Calculated properties

tetragonal H4K2Mg (I4/mmm) | r²SCAN+rVV10 | theoretical density 1.65 g/cm³ | E_hull (compound itself excluded from the hull) -5 meV atom⁻¹ | cohesive energy of the solid 2.23 eV atom⁻¹
trigonal CHf2O2 (P-3m1) | DFT (r2SCAN) | formation energy per atom -2.55 eV atom⁻¹
hexagonal Al4B12TiV (P6/mmm) | DFT (r2SCAN) | formation energy per atom -0.34 eV atom⁻¹
cubic Re2TaTi (Fm-3m), gap: HSE06, wavelength: 365, period: 100, width: 30, height: 150 | Meep, on PBEsol | wire-grid polarizer extinction ratio at 365 nm 48.8 dB | transmission of the wire grid at 365 nm 58 %